C15 HfW2 in Fd-3m by WC => density of electronic states g(E) within roughly 0.2 eV on either side of the Fermi level 0.445 states/eV per atom
TiWCu2Rh2 in Imm2 by r²SCAN+SOC => density of electronic states g(E) within roughly 0.2 eV on either side of the Fermi level 0.932 states/eV per atom
rhombohedral VPbO2 in R-3m by DFT-LDA => density of electronic states g(E) within roughly 0.2 eV on either side of the Fermi level 0.970 states/eV per atom, mean Fermi velocity ⟨vF⟩ 2.166 10⁵ m/s, electron spin polarization in an energy window around EF 90.02 %, maximum atom-resolved spin moment 1.643 Bohr magnetons
rhombohedral Pt3CuSn6 in R-3m by SCAN+rVV10 => density of electronic states g(E) within roughly 0.2 eV on either side of the Fermi level 0.308 states/eV per atom
monoclinic Pd2GeSe6 in C2/m by r²SCAN => density of electronic states g(E) within roughly 0.2 eV on either side of the Fermi level 0.226 states/eV per atom
tetragonal Au2InSn in P4/mmm by GGA-PBEsol => density of electronic states g(E) within roughly 0.2 eV on either side of the Fermi level 0.398 states/eV per atom, C11 93.80 GPa, C12 85.95 GPa, C13 84.09 GPa, C33 97.13 GPa, C44 -6.91 GPa
hexagonal PtNi7 in P-6m2, -1.2% biaxial strain parallel to (0001) by r²SCAN => density of electronic states g(E) within roughly 0.2 eV on either side of the Fermi level 1.369 states/eV per atom, electron spin polarization in an energy window around EF -78.02 %, maximum atom-resolved spin moment 0.801 Bohr magnetons, strain energy 3.961 meV/atom, mean in-plane stress σ∥ (positive = tensile) -5.055 GPa
fcc Cu by HSE => density of electronic states g(E) within roughly 0.2 eV on either side of the Fermi level 0.219 states/eV per atom, mean Fermi velocity ⟨vF⟩ 14.89 10⁵ m/s
hexagonal Ru7Mo3 in P-6m2 by r²SCAN => density of electronic states g(E) within roughly 0.2 eV on either side of the Fermi level 0.887 states/eV per atom
cubic Fe4PtPd in F-43m, ε = +2% along [001], all other strain components zero by GGA-PBEsol => density of electronic states g(E) within roughly 0.2 eV on either side of the Fermi level 0.748 states/eV per atom, electron spin polarization in an energy window around EF -6.09 %, maximum atom-resolved spin moment 2.309 Bohr magnetons, magnetocrystalline anisotropy energy (positive for an easy axis) 0.081 meV/atom, magnetocrystalline anisotropy constant K (K > 0 for an easy axis) 1.043 MJ/m³, mL (most magnetic element) 0.038 Bohr magnetons
monoclinic TaWV2C4 in C2/m, in the unit cell of ZrWV2C4 by BEEF-vdW (remark: doubtful: the average over energy may be far from the value at the Fermi level itself, and can even change the other way) => density of electronic states g(E) within roughly 0.2 eV on either side of the Fermi level 0.477 states/eV per atom
monoclinic NiGe2 in C2/m by r²SCAN-L => density of electronic states g(E) within roughly 0.2 eV on either side of the Fermi level 0.332 states/eV per atom
tetragonal SrFeSn2Ge in I4mm by GGA-PBEsol => density of electronic states g(E) within roughly 0.2 eV on either side of the Fermi level 0.808 states/eV per atom, electron spin polarization in an energy window around EF -29.01 %, isotropic shear modulus μ (Hill approximation) 25.74 GPa, VRH-averaged elastic modulus E 68.15 GPa, C11 89.68 GPa, C12 49.12 GPa
monoclinic Mo2WRu4Co in C2/m, under 10 GPa pressure by OFR2 => density of electronic states g(E) within roughly 0.2 eV on either side of the Fermi level 0.840 states/eV per atom
orthorhombic EuPt in Cmcm by r²SCAN (remark: doubtful: the average over energy may be far from the value at the Fermi level itself, and can even change the other way) => density of electronic states g(E) within roughly 0.2 eV on either side of the Fermi level 2.147 states/eV per atom
trigonal Pt2Al3 in P-3m1, ε = +2.4% along [0001], all other strain components zero by WC => density of electronic states g(E) within roughly 0.2 eV on either side of the Fermi level 0.173 states/eV per atom
Ni3Au2Zn3 in P-4m2, +0.75% uniaxial strain along [001] by LDA+SOC => density of electronic states g(E) within roughly 0.2 eV on either side of the Fermi level 0.430 states/eV per atom
Sr2IrPtSi2 in P-4m2, +1.8% shear strain between [100] and [001] by GGA-PBEsol => density of electronic states g(E) within roughly 0.2 eV on either side of the Fermi level 0.326 states/eV per atom, strain energy 0.740 meV/atom, shearing stress 0.566 GPa
monoclinic Mg5Y in C2/m by r²SCAN => density of electronic states g(E) within roughly 0.2 eV on either side of the Fermi level 0.491 states/eV per atom, total energy with respect to the Cmmm structure 29.90 meV/atom
tetragonal MoCo2Ni in P4/mmm by PBEsol+SOC (remark: doubtful: the average over energy may be far from the value at the Fermi level itself, and can even change the other way) => density of electronic states g(E) within roughly 0.2 eV on either side of the Fermi level 0.832 states/eV per atom
tetragonal La5Ag4Sn in P4/mmm by r²SCAN => density of electronic states g(E) within roughly 0.2 eV on either side of the Fermi level 0.942 states/eV per atom
tetragonal TiAu4 in I4/m, ε = +1.5% along [100], all other strain components zero by HSE => density of electronic states g(E) within roughly 0.2 eV on either side of the Fermi level 0.330 states/eV per atom, strain energy 2.194 meV/atom, uniaxial stress (tension positive) 2.817 GPa
monoclinic Ta2Se3 in P21/m, -3% biaxial strain parallel to (001) by LAK => density of electronic states g(E) within roughly 0.2 eV on either side of the Fermi level 0.379 states/eV per atom
Zr2CuAsP in P3m1, at 10 GPa by AM05 => density of electronic states g(E) within roughly 0.2 eV on either side of the Fermi level 0.503 states/eV per atom